Compound; Case; Functional; Remark; Result
oxygen vacancy near the a-HfO2/a-InGaZnO4 interface; 6.5 Å from interface 2 in a-InGaZnO4, coordinated by 1 Ga, 1 In and 1 Zn; HSE06; one site in one model; "net spin moment of the cell at charge 0 0.00 μ_B; d_min(Ga-In) across the vacancy, q = 0 2.96 Å"
near-interface O vacancy in SiO2/4H-SiC(1-100); interface 2, depth 1.2 Å into a-SiO2, 2 silicon neighbors; HSE06; "one site in one model; the defect moves or rebonds away from this site"; "net spin moment of the cell at charge -1 1 μ_B; d_min(Si–Si) across the vacancy, q = -1 2.49 Å; Hirshfeld spin moment of the C atom carrying the most spin, charge state -1 0.58 μ_B"
substitutional Re–Se vacancy complex, with Re at the W site, in freestanding monolayer 2H-WSe2; -; HSE06; such sites, shapes and spins missed their lab check; "total spin magnetization for charge state -1 0.0 μ_B; separation between the Re atom and its closest neighbour, Se, for q = -1 2.46 Å; Bader charge of Re for the defect in charge state -1 0.51 e"
Se on Te's site in free-standing monolayer 2H-MoTe2; -; HSE06; "may be a broken-symmetry spin state; such sites, shapes and spins missed their lab check"; total spin magnetization for charge state -1 1 μ_B